Calculated properties

With r2SCAN, we obtain for Ni3IrH in No. 221 a density of 12.80 g/cm³, a cohesive energy of 4.58 eV/atom and a states at Fermi level of 1.00 per eV per atom.
Calculations on C2N4TeS in No. 4 with r²SCAN+D4 yield a density of 3.03 g/cm³ and an energy above competing phases of 473 meV/atom.
Calculations on KVWBr6 in No. 143 with r²SCAN+U yield a density of 4.07 g/cm³ and an energy above competing phases of 14 meV/atom.
Calculations on RbTl4S3 in No. 97 with PBEsol yield a density of 7.00 g/cm³.
Calculations on TiAsTe in No. 71 with PBE yield a density of 6.77 g/cm³, an energy above competing phases of -23 meV/atom, a cohesive energy of 4.25 eV/atom and a states at Fermi level of 0.18 per eV per atom.
With r²SCAN+rVV10, we obtain for CsAuHg in No. 44 a density of 9.58 g/cm³, an energy above competing phases of 59 meV/atom, a cohesive energy of 2.02 eV/atom and a states at Fermi level of 0.01 per eV per atom.
With r2SCAN, we obtain for kesterite Cu2MgSnS4 a density of 4.01 g/cm³, an energy above competing phases of 19 meV/atom and a cohesive energy of 3.80 eV/atom.
With r2SCAN, we obtain for BaNiSn3 in I4mm a density of 7.16 g/cm³, an energy above competing phases of 10 meV/atom, a cohesive energy of 3.79 eV/atom and a states at Fermi level of 0.38 per eV per atom.
With r²SCAN+D4, we obtain for Lu(OH)3·H2O in No. 1 a density of 4.84 g/cm³ and an energy above competing phases of 59 meV/atom.
Calculations on Sr3Cu2AuAs3 in Cmcm with r²SCAN+rVV10 yield a density of 6.57 g/cm³, an energy above competing phases of -1 meV/atom and a cohesive energy of 3.99 eV/atom.
With r2SCAN, we obtain for PbCdTeO6 in No. 149 a density of 7.44 g/cm³, an energy above competing phases of 29 meV/atom and a cohesive energy of 3.68 eV/atom.
Calculations on PbF2 in No. 92 with PBE yield a density of 6.69 g/cm³, an energy above competing phases of 43 meV/atom and a cohesive energy of 4.08 eV/atom. When PbF2 (PbCl2 type, Pnma) is measured, the cohesive energy is 244.2 kcal/mol. When PbF2 (phase not stated) is measured, the density is 8.24 g/cm³ (293 K, one of two values).